Calculated properties

Compound	Symmetry	Functional	net magnetization [μB per atom]
Pd5AuTe	P4/mmm, No. 123	r²SCAN	0.00